Computed values

| Crystal | Space group | System | Theory | Remark | Result |
|---|---|---|---|---|---|
| wurtzite AlN | P63mc | O on N's site next to a vacancy of N, charge +1, spin 1/2, about Cs symmetry, nucleus: Al with 2 N at 1.88 Å and 1 O at 1.99 Å, with the most spin | r2SCAN on HSE06 geometries | - | ²⁷Al quadrupolar coupling constant 14.8 MHz; Voronoi atomic spin population ρ 0.229 electrons |
| layered hexagonal (held flat) Al0.67Sc0.33N with La on 8.33% of the cation sites | - | stress-free, one quasi-random Al28Sc16La4N48 cell | r2SCAN+rVV10 | - | crystal volume per cation-sublattice site 23.66 Å3; c/a ratio 1.247 |
| gas-phase reaction SbH2Ph → SbH + C6H6 | - | - | transition-state theory on PBE0-D3(BJ) | not checked against measurements; the products need a change of spin | log10(k∞/s⁻¹) at 200 °C -2.8; log10(k∞/s⁻¹) at 300 °C 0.0; log10(k∞/s⁻¹) at 400 °C 1.9 |
| fluorinated β-Ga2O3(010), with 11.6 F per nm² | - | reaction Ga* + 3 F* + 2 NMe3(g) → Ga vacancy + GaF3(NMe3)2(g) at a top Ga atom (originally bonded to 3 F and 2 O), 1.37 nm² cell | HSE06-D3(BJ)//r2SCAN+rVV10 | not checked against measurements; the surface is metastable, as it has a lower form | energy of the overall reaction per atom removed 1.50 eV |
| the reaction Cu(hfac)(vtms)* → Cu(vtms)* + hfac* on Al-terminated θ-CuAl2(001) | - | hfac: hexafluoroacetylacetonate, vtms: vinyltrimethylsilane, SiC5H12 | harmonic transition-state theory on rev-vdW-DF2 | this method missed its lab check on barriers; the barrier may be too low, as DFT didn't follow the whole path; it probably has a faster way to split | 200 °C forward rate constant, log10(k/s⁻¹) 11.5; 300 °C forward rate constant, log10(k/s⁻¹) 11.7; 400 °C forward rate constant, log10(k/s⁻¹) 11.9; reactive sticking coefficient at 300 °C (log10) 0.0 |
| bixbyite indium oxide | - | Rh atom occupying an In lattice site, energetically preferred configuration in each charge state | DD-r2SCAN | the supercell may bias an open shell's anisotropy; not checked against measurements | minimum dE_f/dε over defect orientations for biaxial tensile strain in the (001) plane, q = +1, EF at the VBM 66 meV/%; largest (most positive) strain derivative of the formation energy among defect orientations, (001) biaxial tension, charge state +1, Fermi level at the valence band maximum 87 meV/%; strain sensitivity of the defect formation energy under [110] uniaxial tensile stress, signed minimum over orientations (q = +1, Fermi level at VBM) 16 meV/%; max. dE_f/dε over orientations (uniaxial stress ∥ [110], tensile ε > 0, q = +1, EF = E_VBM) 41 meV/% |
| non-crystalline Al₂SiO₅ | - | one H2O molecule, at the top of the barrier in one periodic cell's bottleneck, closest contact 1.56 Å between H of the gas and O of the glass, opening centred 1.8 Å from the nearest atom of the undisturbed structure | r2SCAN+rVV10 | a learned potential made the glass; bonds of the glass change; for the intact gas, which may also react with the glass | largest harmonic wavenumber of the guest species with the host immobilized 3730 cm⁻¹; 2nd highest harmonic vibrational wavenumber of the guest in the rigid glass 3370 cm⁻¹; 3rd highest guest harmonic frequency in the frozen-host approximation 1660 cm⁻¹; harmonic vibrational frequency of the guest's 4th highest mode with the glass atoms frozen 710 cm⁻¹; harmonic vibrational frequency of the guest's 5th highest mode with the glass atoms frozen 610 cm⁻¹; harmonic vibrational frequency of the guest's 6th highest mode with the glass atoms frozen 480 cm⁻¹ |
| Sn-O cleavage by aqueous acetic acid in a Sn(OH)₃-OSn(OH)₃ cluster representing SnO₂ | - | pathway with the entering group first bound to the metal, at 1 M etchant with 3 more explicit waters | LC-ωPBE-D3(BJ)/SMD//B3LYP-D4 | this method missed its lab check; the metal has fewer neighbors than in many solids, so may react far more easily than its film; the metal may hold too few waters; ωB97M-V's barriers on metals are below measured ones; forms with a further bridge, which can be much lower, were left out | Δ‡G at 25 °C (greatest increase from the reactants or any preceding local minimum) 55.7 kJ mol⁻¹; log10(k_Eyring/s⁻¹) per bond at 25 °C with 1 mol/L etchant 3.0 |